According to binary-encounter-Bethe (BEB) theory on G0W0 levels//ωB97X-D3(BJ), gaseous TiCl3(NC4H8) (name: trichloro(pyrrolidino)titanium) (remark: not checked against measurements) has a peak value of the total electron ionisation cross-section Q_ion of 26.6 Å² and an electron energy at the ionization cross section maximum of 72 eV. According to DFT-HSE06, Hf on In's site near the interface of amorphous HfO2 on amorphous In2O3 (1.2 Å into the amorphous In2O3 from interface 1, at a site bonded to 5 O, Fermi level at the VBM of amorphous In2O3, against hcp Hf and tetragonal In) (remark: one site in one model; a hybrid's energy for a metal is a doubtful reference; not checked against measurements) has an E_form(q = +1) of -7.88 eV. At the B3LYP-D4/C-PCM with 12 explicit outer waters level, the monocation [La(H3SiO4)2(H2O)6]⁺ in water solution (square antiprismatic, singlet, ligand bound by 2 O, protonated at O ×6; ligand, in any protonation state: silicate) shows a La–O(ligand) distance (mean) of 2.517 Å, an average La–OH₂ bond length of 2.696 Å, a number of solute–H···OH₂ hydrogen bonds to the outer waters of 12 and a number of H-bonds accepted by the solute from the outer waters of 9. At the DFT-r2SCAN level, the N-P pair (N(O)–P(Si)) in zircon-type ZrSiO4 (charge -2, Cs symmetry) shows a P–N bond length at the defect of 1.567 Å and a total spin magnetic moment of 0 Bohr magnetons.